Compound & Space group & Case & Theory & net μ_spin per cell [Bohr magnetons] & Largest local magnetic moment (spin contribution) [Bohr magnetons] \\
\hline
rhombohedral VAg3S3Se & #160 & Pb replacing Ag, 1 out of 12 & PBEsol & 1 & 0.276 \\